SCAN+rVV10 gives a neutral B antisite on the Ga site in GaB₂NAs₂ (P3m1, trigonal) (54-site supercell, all Δμ = 0 relative to the elemental phases) (remark: doubtful: it includes the strain energy of another functional's geometry) an E_form of 1.84 eV.
LDA predicts that a (110)-oriented surface of Hf₃ZrRh₂ (P4/mmm, tetragonal) (film 9.2 angstroms in thickness) (remark: doubtful: it includes the strain energy of another functional's geometry) has a γ_surf of 1.93 J m-2.
PBEsol+SOC predicts that Cr substituting for Ge in half-Heusler TiPtGe (F-43m) (1 in 8) has a total spin moment per cell of 2.028 μ_B, a maximum spin magnetic moment on a single atom of 2.816 μ_B and a largest orbital moment magnitude on any atom of 0.019 μ_B.
PBEsol gives the (010) surface of Hg3S2Se (Cc) (6.3 Å film) an E_vac − E_CBM of 4.62 eV.
PBEsol predicts that K2Hg2AsSb (P3m1) has a B0 of 25 GPa.
r²SCAN+D3(BJ) gives a neutral In vacancy (site 1 of 6) in In6AlP5Sb2 (P1) (28-atom cell) a computed ε(lowest unoccupied) − ε(highest occupied) of 0.000 eV.
Measurements on ZnTe (F-43m) find an ionisation energy of 5.79 eV. PBEsol predicts that a (010)-oriented surface of ZnTe (Pmmn, orthorhombic) (film 19.8 angstroms in thickness) has a valence band maximum below the vacuum level of 5.04 eV.
r2SCAN predicts that LaYAl₂ (Fm3̄m, cubic) has a cell length a of 7.412 angstrom.
PET-OMAD-S (machine-learned potential) gives GaAl₃N₂P₂ (P3m1, trigonal) (remark: without LO-TO splitting) a highest Γ-point phonon frequency of 690 cm⁻¹.
HSE06 predicts that RbLiZnO2 (C2/m) has a cell length a of 10.88 angstrom, a lattice parameter b of 3.389 angstrom, a unit-cell edge length c of 8.454 angstrom and a β (conventional cell) of 117.7 °.
r2SCAN predicts that neutral interstitial Mg in Mg₄In₄Sn (I4/mmm, tetragonal) (simulation box of 27 atoms) has a maximum atomic displacement in the host lattice of 0.705 angstrom.
PBEsol gives K substituting for Y in YB6 (Pm-3m) (1 in 4) a density of states N(E) averaged over approximately EF ± 0.4 eV of 0.087 states/eV per atom.